Q: What does HSE12s give for Co<sub>3</sub>Pt<sub>4</sub>Cu<sub>5</sub> (P3m1) (with the lattice vectors of Co<sub>3</sub>Ag<sub>4</sub>Cu<sub>5</sub>) (remark: doubtful: the cell isn't fully relaxed)?
A: The net moment is 0.66 μB/atom.

Task: estimate the r²SCAN result for Zr<sub>3</sub>CrAl<sub>2</sub>C<sub>2</sub> (P3m1).
Answer: net moment 0.00 μB/atom